Simulation summary

Formula; Space group; System; Functional; Theoretical bandgap energy [eV]
triclinic ordered CuBS1.5Se0.5; P1; -; PBEsol+D3(BJ); 1.65
trigonal SrGaSiH; P3m1; -1.2% biaxial strain parallel to (10-10); GW (G0W0@HSE06); 1.06
MnWCo3; Cc; -; DFT (PBEsol); 0.00
CoPt2Cu5; I4/mmm; on the lattice of CoPt2Ni5; PBEsol+DMFT; 0.00
rhombohedral InFeB2O6; R-3; moments aligned in the same direction; hybrid DFT (HSE06); 3.46
monoclinic TiPtS4; P2/m; -; rev-vdW-DF2; 0.35
monoclinic NaBiSn2O6; C2/m; -; DFT (r2SCAN); 2.41
rhombohedral SbInPAs; R3m; under 4 GPa pressure; hybrid DFT (HSE06); 0.00